Compound & System & Method & Remark & Upper bound on log10(k∞/s⁻¹) at 200 °C & Upper bound on log10(k∞/s⁻¹) at 300 °C & Upper bound on log10(k∞/s⁻¹) at 400 °C \\
\hline
gas-phase reaction Mo(CO)5(PH3) → Mo(CO)5 + PH3 & - & a collision-limit estimate on r2SCAN-D4//PBE0-D3(BJ) & not checked against measurements & 1.5 & 4.2 & 6.0 \\
gas-phase reaction Co(MeCp)(chd) → Co(MeCp) + chd & chd: 1,3-cyclohexadiene & a collision-limit estimate on r2SCAN-D4//PBE0-D3(BJ) & not checked against measurements & -14.6 & -8.4 & -4.1 \\